1. H-precovered AlN(000-1), neutral P atom on N's site, three out of four top-layer atoms carry H, 1.00 nm² simulation cell: HSE06-D3(BJ)//r²SCAN+rVV10 (remark: r2SCAN+rVV10 missed its lab check; includes a rearrangement of the surface) segregation energy from the fifth atomic layer to a covered site in the top atomic layer (negative if favorable) -0.90 eV, segregation energy from the fifth atomic plane to a 3-fold site in the topmost plane (negative means favourable) -2.23 eV, energy of segregation to atomic layer 3 from atomic layer 5 (negative values favor segregation) -0.08 eV